Simulation summary

* rhombohedral Co3 Ge3 Rh1 Sn3 Te6 (R$\bar{3}$): r2SCAN formation energy per atom -0.23 eV atom⁻¹
* rhombohedral Ba3 Cu26 O16 (R32): r2SCAN+U density ρ 5.71 g/cm³, energy above the convex hull of competing phases 45 meV atom⁻¹
* Ba8Au4AsP3 (Pm-3m), temperature: 600, bands: hse06, carriers: holes, doping: 19: AMSET without the carriers' screening of phonons (r2SCAN's bands fitted to HSE06's, with spin-orbit coupling) p-type carrier mobility at 600 K computed with AMSET 42 cm2/V·s, hole mobility μ$_h$ at 600 K along the second-highest-mobility axis (AMSET) 42 cm2/V·s, Fröhlich scattering fraction for holes in the impurity-free crystal at 600 K 93 %, hole POP scattering rate at 600 K (undoped crystal) 95.6 per ps, AMSET-calculated mobility at 600 K for a hole concentration of 10¹⁹ cm⁻³ 39 cm2/V·s, AMSET electrical conductivity at 600 K for a hole concentration of 10¹⁹ cm⁻³ 63 S/cm
* In4S5 (P-3m1): PBEsol magnetization M 0.00 Bohr magnetons per atom
* cubic cadmium polonide (F$\bar{4}$3m): derived from Boltzmann transport at a constant relaxation time (r2SCAN's bands fitted to HSE06's, with spin-orbit coupling), and from Boltzmann transport with scattering in proportion to the density of states (r2SCAN's bands fitted to HSE06's, with spin-orbit coupling) undoped Seebeck coefficient at 300 K on which both scattering models agree -61 μV K⁻¹
* rhombohedral Al3 Mn1 Sb3 Se1 (R3m): HSE06 cell volume per atom 28.6 Å3/atom
* rhombohedral Fe4 Si2 Ti1 V1 (R$\bar{3}$m), no spin: r2SCAN density ρ 7.13 g/cm³, cohesion energy 5.06 eV atom⁻¹, DOS(E$_F$) 1.238 per eV per atom
* orthorhombic Li1 Nd2 O3 (Immm): r2SCAN modulus of rigidity 85 GPa, modulus of elasticity 214 GPa
* triclinic iridium ditelluride: r2SCAN+rVV10 magnetization M 0.00 Bohr magnetons per atom
* monoclinic Bi(OH)Te·2H$_2$O (Cm): optB86b-vdW theoretical VBM–CBM gap 1.27 eV
* LiTa2AsTe2 (P63/mmc): r2SCAN magnetization M 0.00 Bohr magnetons per atom
* Mg3W2Mo3N10 (R3m), (11-20) surface: r2SCAN surface energy γ 3.40 J m⁻²
* monoclinic Sb1 Se2 (C2/m): r2SCAN+rVV10 formation energy per atom -0.24 eV atom⁻¹
* orthorhombic Cd1 Cs2 O4 Si1 (C222$_1$): r2SCAN+rVV10 formation energy per atom -2.25 eV atom⁻¹
* (0 1 0)-oriented orthorhombic Be1 Ge1 N2 surface (Pmc2$_1$): r2SCAN surface energy γ 1.22 J m⁻²
* Bi4As4O11S (P-1): r2SCAN+D4 static dielectric constant 19.4